monoclinic HfO2 [P21/c], interstitial H next to interstitial H, charge -1, spin 1/2, about Ci symmetry, nucleus: O with 4 Hf at 2.10 to 2.26 Å and 1 H at 2.37 Å, 2.37 Å from the atom with the most spin, mean of 2 alike by r2SCAN on HSE06 geometries (remark: this charge is never the stable one) → eQV_zz/h at the ¹⁷O nucleus -0.91 MHz, spin density integrated over the atom's Voronoi cell 0.027 electrons
α-quartz silicon dioxide, substitutional Fe impurity at the Si site, charge +1, spin 3/2, about C2 symmetry, nucleus: O with 2 Si at 1.60 to 1.63 Å, 4.22 Å from the atom with the most spin, mean of 2 alike, the higher in isotropic coupling's size of 2 such by r2SCAN on HSE06 geometries → eQV_zz/h at the ¹⁷O nucleus -5.17 MHz, spin density integrated over the atom's Voronoi cell -0.008 electrons